Simulation summary

formula  system  method  remark  reaction enthalpy for bond cleavage at 298 K [kJ mol⁻¹]  Gibbs energy change on reaction at 298 K and 1 bar [kJ mol⁻¹]  Gibbs energy change on reaction at 500 K and 1 bar [kJ mol⁻¹]  Gibbs energy change on reaction at 700 K and 1 bar [kJ mol⁻¹]
the gas-phase reaction Cu(acac)(PEt3) → Cu(acac) + PEt3  acac: acetylacetonato  ωB97M-V//PBE0-D3(BJ)  this method missed its lab check  176.3  129  93  58